Computed values

Crystal, Symmetry, Case, Functional, Remark, Result
O3 W1, P2₁/c, "Mgᵢ, optimal growth conditions for doping, Mg at -4.37 eV on a chemical-potential scale where the pure element is 0", r2SCAN with HSE06 band edges, a lower state may be missing; not checked against measurements, "defect formation energy ΔH_D,q (q = +2, E_F = E_V) -4.62 eV; E_form (E_F at midgap) -1.51 eV"
zircon-type ZrSiO₄, -, "Au_Si, at the chemical-potential limit giving the lowest formation energy, Δμ(Au) = 0 eV, Δμ(Si) = -7.11 eV (elemental references)", r2SCAN with HSE06 band edges, not converged with the cell's size; not checked against measurements, "defect formation energy ΔH_D,q (q = +1, E_F = E_V) 4.38 eV; defect formation energy ΔH_D,q (q = 0, E_F = E_V) 5.73 eV; defect formation energy ΔH_D,q (q = -1, E_F = E_V) 7.91 eV; defect formation energy ΔH_D,q (q = -2, E_F = E_V) 11.41 eV; defect formation energy ΔH_D,q (q = -3, E_F = E_V) 15.46 eV; E_form (E_F at midgap) 4.68 eV"
polar orthorhombic HfO₂, Pca2₁, "Crᵢ, μ_i = μ_i(pure element) for every species", DFT-HSE06, a lower state may be missing; a hybrid suits this metal reservoir poorly; not checked against measurements, "defect formation energy ΔH_D,q (q = 0, E_F = E_V) 5.53 eV"
N2 O1 Si2, Cmc2₁, "Nb_Si, μ_i = μ_i(pure element) for every species", DFT-HSE06, a hybrid suits this metal reservoir poorly; not checked against measurements, "defect formation energy ΔH_D,q (q = -3, E_F = E_V) 19.61 eV"
trigonal YOF, -, "P_O, at the chemical-potential limit giving the lowest formation energy, Δμ(P) = -0.05 eV, Δμ(O) = -4.14 eV (elemental references)", r2SCAN with HSE06 band edges, not checked against measurements, "defect formation energy ΔH_D,q (q = +2, E_F = E_V) -1.26 eV; defect formation energy ΔH_D,q (q = +1, E_F = E_V) 1.48 eV; defect formation energy ΔH_D,q (q = 0, E_F = E_V) 4.84 eV; defect formation energy ΔH_D,q (q = -1, E_F = E_V) 8.12 eV; E_form (E_F at midgap) 4.80 eV"
Al3 N4 Y1, Cm, "Coᵢ, ordered alloy, chemical potentials referenced to the elemental phases", DFT-HSE06, a lower state may be missing; a hybrid suits this metal reservoir poorly; not checked against measurements, "defect formation energy ΔH_D,q (q = -1, E_F = E_V) 5.94 eV"
α-Si₃N₄, -, "Tiᵢ, optimal growth conditions for doping, Ti at -1.67 eV on a chemical-potential scale where the pure element is 0", r2SCAN with HSE06 band edges, a lower state may be missing; an unsure finite-size correction; not checked against measurements, "defect formation energy ΔH_D,q (q = +3, E_F = E_V) -3.02 eV; defect formation energy ΔH_D,q (q = -4, E_F = E_V) 28.19 eV"
ZrO2, Pca21, "Ga on Zr's site, in the growth that favours it most, with chemical potentials relative to the elements of -3.57 eV for Ga and -8.99 eV for Zr", r2SCAN with HSE06 band edges, not checked against measurements, "defect formation energy ΔH_D,q (q = +1, E_F = E_V) 1.31 eV; defect formation energy ΔH_D,q (q = 0, E_F = E_V) 2.53 eV; defect formation energy ΔH_D,q (q = -1, E_F = E_V) 3.48 eV; E_form (E_F at midgap) 0.74 eV"
HfZrO4, P-1, "Au on Zr's site, an ordered alloy, in the growth that favours it most, with chemical potentials relative to the elements of 0 eV for Au and -9.04 eV for Zr", r2SCAN with HSE06 band edges, not checked against measurements, "defect formation energy ΔH_D,q (q = +1, E_F = E_V) 2.24 eV; defect formation energy ΔH_D,q (q = 0, E_F = E_V) 3.98 eV; defect formation energy ΔH_D,q (q = -1, E_F = E_V) 5.20 eV; defect formation energy ΔH_D,q (q = -2, E_F = E_V) 8.50 eV; defect formation energy ΔH_D,q (q = -3, E_F = E_V) 12.27 eV; E_form (E_F at midgap) 2.51 eV"
zinc-blende AlP, F-43m, "H on P's site, in the growth that favours it most, with chemical potentials relative to the elements of -0.71 eV for H and -1.49 eV for P", r2SCAN with HSE06 band edges, not checked against measurements, "defect formation energy ΔH_D,q (q = +2, E_F = E_V) 0.82 eV; defect formation energy ΔH_D,q (q = +1, E_F = E_V) 2.09 eV; defect formation energy ΔH_D,q (q = 0, E_F = E_V) 3.28 eV; defect formation energy ΔH_D,q (q = -1, E_F = E_V) 5.51 eV; defect formation energy ΔH_D,q (q = -2, E_F = E_V) 8.28 eV; E_form (E_F at midgap) 3.11 eV"
cubic Y₂O₃, Ia3̄, "Pᵢ, optimal growth conditions for doping, P at -0.07 eV on a chemical-potential scale where the pure element is 0", r2SCAN with HSE06 band edges, a lower state may be missing; an unsure finite-size correction; not checked against measurements, "defect formation energy ΔH_D,q (q = +5, E_F = E_V) -9.94 eV; defect formation energy ΔH_D,q (q = +3, E_F = E_V) -5.79 eV; E_form (E_F at midgap) 2.69 eV"
wurtzite AlN, P63mc, "Pd on Al's site, in the growth that favours it most, with chemical potentials relative to the elements of -0.13 eV for Pd and -2.23 eV for Al", r2SCAN with HSE06 band edges, not checked against measurements, "defect formation energy ΔH_D,q (q = +2, E_F = E_V) 3.36 eV; defect formation energy ΔH_D,q (q = +1, E_F = E_V) 3.84 eV; defect formation energy ΔH_D,q (q = 0, E_F = E_V) 5.27 eV; defect formation energy ΔH_D,q (q = -1, E_F = E_V) 8.05 eV; defect formation energy ΔH_D,q (q = -2, E_F = E_V) 11.80 eV; E_form (E_F at midgap) 5.25 eV"
Ca1 F2, Fm3̄m, "Cl_F, at the chemical-potential limit giving the lowest formation energy, Δμ(Cl) = -4.18 eV, Δμ(F) = -6.36 eV (elemental references)", r2SCAN with HSE06 band edges, an unsure finite-size correction; not checked against measurements, "defect formation energy ΔH_D,q (q = +4, E_F = E_V) -2.58 eV; defect formation energy ΔH_D,q (q = +3, E_F = E_V) -1.85 eV"
h-BN, P63/mmc, "Ga on B's site, in the growth that favours it most, with chemical potentials relative to the elements of -0.39 eV for Ga and -1.77 eV for B", r2SCAN+rVV10 with HSE06 band edges + a polaron self-interaction correction, not converged with the cell's size; not checked against measurements, "defect formation energy ΔH_D,q (q = +1, E_F = E_V) 2.47 eV"
diamond (C), -, "Au_C, at the chemical-potential limit giving the lowest formation energy, Δμ(Au) = 0 eV, Δμ(C) = 0.12 eV (elemental references)", r2SCAN with HSE06 band edges, not converged with the cell's size; an unsure finite-size correction; not checked against measurements, "defect formation energy ΔH_D,q (q = +3, E_F = E_V) 13.33 eV; defect formation energy ΔH_D,q (q = +2, E_F = E_V) 12.90 eV; defect formation energy ΔH_D,q (q = -3, E_F = E_V) 30.02 eV"
Ge1 Si3, P4̄m2, "Br_Ge, ordered alloy, at the chemical-potential limit that minimizes the defect formation energy, μ_Br = -1.15 eV and μ_Ge = 0 eV referenced to the elements", r2SCAN with HSE06 band edges, the defect may not keep this charge in a larger cell; not checked against measurements, "defect formation energy ΔH_D,q (q = +2, E_F = E_V) 3.66 eV"
3C-SiC, F-43m, "Hf on C's site, in the growth that favours it most, with chemical potentials relative to the elements of -1.65 eV for Hf and -0.52 eV for C", r2SCAN with HSE06 band edges, not converged with the cell's size; an unsure finite-size correction; not checked against measurements, "defect formation energy ΔH_D,q (q = +4, E_F = E_V) 6.63 eV; defect formation energy ΔH_D,q (q = +3, E_F = E_V) 6.69 eV"
monoclinic As₂Te₃, -, "Sb_As, 4i lattice site bonded to 3 Te, mean bond length 2.67 Å, best-case growth environment, elemental-referenced chemical potentials of -0.31 eV (Sb) and 0 eV (As)", r2SCAN+rVV10 with HSE06 band edges, not checked against measurements, "defect formation energy ΔH_D,q (q = 0, E_F = E_V) 0.00 eV; defect formation energy ΔH_D,q (q = -2, E_F = E_V) 1.88 eV; E_form (E_F at midgap) 0.00 eV"
rutile (TiO₂), -, "Znᵢ, optimal growth conditions for doping, Zn at 0 eV on a chemical-potential scale where the pure element is 0", r2SCAN with HSE06 band edges, a lower state may be missing; not checked against measurements, "defect formation energy ΔH_D,q (q = +2, E_F = E_V) -4.23 eV; E_form (E_F at midgap) -0.85 eV"
3R-MoS2, R3m, "interstitial Ni, in the growth that favours it most, with chemical potentials relative to the elements of 0 eV for Ni", r2SCAN+rVV10 with HSE06 band edges, a lower state may be missing; not checked against measurements, "defect formation energy ΔH_D,q (q = +1, E_F = E_V) 0.21 eV; defect formation energy ΔH_D,q (q = 0, E_F = E_V) 0.38 eV; E_form (E_F at midgap) 0.38 eV"
tellurobismuthite (Bi₂Te₃), -, "Ga_Bi, at the chemical-potential limit giving the lowest formation energy, Δμ(Ga) = -0.58 eV, Δμ(Bi) = -0.3 eV (elemental references)", r2SCAN+rVV10 with HSE06 band edges, not checked against measurements, "defect formation energy ΔH_D,q (q = 0, E_F = E_V) 0.63 eV; defect formation energy ΔH_D,q (q = -1, E_F = E_V) 1.32 eV; defect formation energy ΔH_D,q (q = -2, E_F = E_V) 2.00 eV; E_form (E_F at midgap) 0.63 eV"
ZnTe, F-43m, "interstitial Ti, in the growth that favours it most, with chemical potentials relative to the elements of -0.75 eV for Ti", r2SCAN+rVV10 with HSE06 band edges, a lower state may be missing; not checked against measurements, "defect formation energy ΔH_D,q (q = +2, E_F = E_V) 0.12 eV; defect formation energy ΔH_D,q (q = +1, E_F = E_V) 0.86 eV; E_form (E_F at midgap) 2.02 eV"
trigonal LiNbO₃, -, "Ti_Li, at the chemical-potential limit giving the lowest formation energy, Δμ(Ti) = -2.9 eV, Δμ(Li) = -2.02 eV (elemental references)", r2SCAN with HSE06 band edges, not checked against measurements, "defect formation energy ΔH_D,q (q = +3, E_F = E_V) -11.35 eV; defect formation energy ΔH_D,q (q = +2, E_F = E_V) -7.47 eV; defect formation energy ΔH_D,q (q = +1, E_F = E_V) -3.15 eV; E_form (E_F at midgap) -3.81 eV"
zinc-blende GeSi, F4̄3m, "Sr_Si, at the chemical-potential limit giving the lowest formation energy, Δμ(Sr) = -1.68 eV, Δμ(Si) = 0 eV (elemental references)", r2SCAN with HSE06 band edges, not converged with the cell's size; not checked against measurements, "defect formation energy ΔH_D,q (q = +1, E_F = E_V) 3.94 eV; defect formation energy ΔH_D,q (q = 0, E_F = E_V) 4.21 eV; defect formation energy ΔH_D,q (q = -1, E_F = E_V) 4.87 eV; defect formation energy ΔH_D,q (q = -2, E_F = E_V) 5.77 eV; E_form (E_F at midgap) 4.21 eV"